Calculated properties

Q: What does r2SCAN give for Tl<sub>3</sub>V<sub>5</sub>O<sub>14</sub> (P31m)?
A: The heat of formation is -2.25 eV per atom.

Task: estimate the PBEsol result for ScHf<sub>4</sub>TaGe<sub>4</sub> (P4/m).
Answer: mass density 11.32 g/cm3, formation energy ΔE<sub>cp</sub> relative to the most competing phases 32 meV/atom and electronic DOS g(E<sub>F</sub>) 0.90 per eV per atom

Task: estimate the r2SCAN result for KPtGe<sub>2</sub> (Cmcm).
Answer: mass density 7.08 g/cm3, formation energy ΔE<sub>cp</sub> relative to the most competing phases 60 meV/atom, cohesive energy per atom 3.92 eV per atom and electronic DOS g(E<sub>F</sub>) 0.40 per eV per atom

Task: estimate the r2SCAN+U+rVV10 result for CaMg<sub>3</sub>Cr<sub>8</sub>F<sub>48</sub> (P-1) (anion: F).
Answer: energy change on hydrolysis to give HF -2.77 eV per H₂O

Task: estimate the r2SCAN+U result for a Mn<sub>5</sub>O<sub>8</sub>(31-1) slab (C2/m).
Answer: energy of adsorption of H<sub>2</sub>O at a metal or metalloid ion site -0.95 eV, energy of adsorption of CO at a metal or metalloid ion site -0.54 eV and relative energy of adsorption ΔE<sub>ad</sub>(CO) − ΔE<sub>ad</sub>(H<sub>2</sub>O) at a surface metal or metalloid ion 0.41 eV

Q: What does r2SCAN give for a double perovskite La<sub>2</sub>ZnPtO<sub>6</sub>(10-2) slab?
A: The surface formation energy is 1.40 J/m².

Q: What does RPA, on RPBE's structures give for a Ti<sub>2</sub>Mo<sub>2</sub>C<sub>3</sub>(0001) slab (R-3m) (sites: 2)?
A: The ΔE<sub>ads</sub> of CO at the RPA level is -1.71 eV.

Q: What does r2SCAN give for ScZr<sub>2</sub>Si<sub>2</sub> (P4/mbm) (remark: the magnetic order is undecided)?
A: The net spin moment is 0.16 μB/atom.